hydroxylated m-HfO2(-111) (2.3 terminal OH/nm², 2.3 bridging OH/nm²), reaction Ru(tmm)(CO)3 → Ru(tmm)(CO)2* + CO (Ru(tmm)(CO)3 = tricarbonyl(trimethylenemethane)ruthenium) at a full inhibitor layer of (dimethylamino)trimethylsilane (bound by SiMe3(NMe2) + H* → SiC3H9* + C2H7N; 3.1 per nm²), 1.31 nm² surface unit cell, gas-phase pressure of 10 Pa | transition-state theory on optB88-vdW//r2SCAN+rVV10 (remark: not checked against measurements; from a constrained structure, not a true saddle; with estimated vibrations) | Arrhenius activation energy of the reaction from the adsorbed state (250 °C) 4.85 eV | log10 of the rate constant of the reaction from the adsorbed state in s⁻¹ (250 °C) -33.9 | log10 of the reaction probability per collision (250 °C) -47.3
TiN (100), bare, tricarbonyl(trimethylenemethane)ruthenium adsorbed on a full inhibitor layer of diethyl sulfide (bound by Et2S → C2H5S* + C2H5*; 2.2 per nm²), 1.78 nm² supercell | transition-state theory on r2SCAN+rVV10 (remark: not checked against measurements; with estimated vibrations) | Arrhenius activation energy of molecular desorption (250 °C) 0.93 eV | log10 of the prefactor of molecular desorption in s⁻¹ (250 °C) 19.3 | log10 of the rate constant of molecular desorption in s⁻¹ (150 °C) 8.3 | log10 of the rate constant of molecular desorption in s⁻¹ (250 °C) 10.4 | log10 of the rate constant of molecular desorption in s⁻¹ (350 °C) 11.8
bare W(110) surface, H2O adsorbed on a full inhibitor layer of trimethoxy(phenyl)silane (bound by SiPh(OMe)3 → SiC9H13O3* + ½ H2; 1.3 per nm²), 1.48 nm² supercell | RPBE//r2SCAN+rVV10 (remark: r2SCAN+rVV10 missed its lab check on layers' densities and losses; includes a rearrangement of the surface; some of the layer's molecules broke further as it was packed) | molecular adsorption energy (negative if bound) -0.26 eV
amorphous SiO2 with 4.1×10¹⁴ OH/cm², reaction [C8H17O3P]H* + Ru(EtCp)2 → [C8H17O3P]Ru(EtCp)* + EtCpH (Ru(EtCp)2 = bis(ethylcyclopentadienyl)ruthenium) at a full inhibitor layer of octylphosphonic acid (bound by OctPO3H2 + OH* → PC8H18O3* + H2O; 4.1 per nm²), 1.45 nm² supercell | ωB97M-V//r2SCAN+rVV10 (remark: not checked against measurements; from a constrained structure, not a true saddle; one patch of a glass that a learned potential made; the slab has a lower form) | transition-state energy (relative to the separated reactants) 5.25 eV | activation barrier (from the adsorbed state) 5.97 eV